Within DFT-r2SCAN, a (11$\bar{2}$3) slab of InAsO$_{3}$ [No. 160] (remark: may be polar) is found to have a surface energy per unit area of 0.80 J m⁻². A (010) slab of monetite (CaHPO$_{4}$) [No. 1] was studied in DFT-r2SCAN (remark: may be polar), where its surface energy per unit area equals 0.57 J m⁻². Within DFT-r2SCAN, the (110) surface of Ba3CrO6 [Cmc21] (no spin) is found to have a surface energy per unit area of 0.25 J m⁻². Within DFT-r2SCAN, a (110) slab of ruthenium niobium oxide (RuNbO$_{4}$) [No. 109] is found to have a surface energy per unit area of 1.38 J m⁻². Within DFT-r2SCAN, the (20-21) surface of YNi5 [P6/mmm] is found to have a surface energy per unit area of 2.11 J m⁻². Within DFT-r2SCAN, the (010) surface of Li2ZnGeO4 [Pc] is found to have a surface energy per unit area of 0.90 J m⁻². Within DFT-r2SCAN, a (0001) slab of silver tin telluride (AgSn$_{2}$Te$_{3}$) [No. 164] is found to have a surface energy per unit area of 0.36 J m⁻². The (112) surface of TaMnP [Pnma] was studied in DFT-r2SCAN, where its surface energy per unit area equals 1.90 J m⁻². A (30$\bar{3}$1) slab of hexagonal Mn$_{3}$Ge was studied in DFT-r2SCAN, where its surface energy per unit area equals 1.31 J m⁻². A (011) slab of Hf$_{6}$TcFe$_{5}$ intermetallic [No. 71] (nonmagnetic calculation) was studied in DFT-r2SCAN, where its surface energy per unit area equals 2.85 J m⁻². Within DFT-r2SCAN, the (100) surface of BaAg2O2 [I41/amd] (remark: may be polar) is found to have a surface energy per unit area of 0.74 J m⁻². A (001) slab of ordered CuAlTe$_{0.5}$S$_{1.5}$ [No. 5] was studied in DFT-r2SCAN, where its surface energy per unit area equals 0.45 J m⁻². A (210) slab of beta-AgGaO$_{2}$ was studied in DFT-r2SCAN (remark: may be polar), where its surface energy per unit area equals 1.03 J m⁻². Within DFT-r2SCAN, a (101) slab of manganese iron boride (MnFeB) [No. 12] is found to have a surface energy per unit area of 2.37 J m⁻². Within DFT-r2SCAN, the (10-1) surface of Sc2TiN3 [C2/m] is found to have a surface energy per unit area of 1.39 J m⁻². Within DFT-r2SCAN, a (111) slab of titanium tin antimonide (Ti$_{5}$SnSb$_{2}$) [No. 140] is found to have a surface energy per unit area of 1.27 J m⁻². A (100) slab of scandium copper silicide (ScCuSi) [No. 62] was studied in DFT-r2SCAN, where its surface energy per unit area equals 1.81 J m⁻². A (210) slab of D011 NiAl$_{3}$ (nonmagnetic calculation) was studied in DFT-r2SCAN, where its surface energy per unit area equals 1.53 J m⁻². A (211) slab of VPt$_{3}$ intermetallic [No. 221] was studied in DFT-r2SCAN, where its surface energy per unit area equals 2.23 J m⁻². Within DFT-r2SCAN, a (301) slab of LiCdPS$_{4}$ [No. 82] is found to have a surface energy per unit area of 0.30 J m⁻². Within DFT-r2SCAN, the (311) surface of Hf2Rh [Fd-3m] is found to have a surface energy per unit area of 2.08 J m⁻². Within DFT-r2SCAN, a (110) slab of ordered Mg$_{0.5}$Hg$_{0.5}$Te [No. 122] is found to have a surface energy per unit area of 0.25 J m⁻². Within DFT-r2SCAN, a (20$\bar{1}$) slab of nickel tantalum oxide (Ni$_{2}$Ta$_{8}$O$_{15}$) [No. 15] is found to have a surface energy per unit area of 1.03 J m⁻². Within DFT-r2SCAN, the (012) surface of La2Ni4Zn5 [Fmmm] (no spin) (remark: perhaps lowered by a distortion) is found to have a surface energy per unit area of 1.17 J m⁻².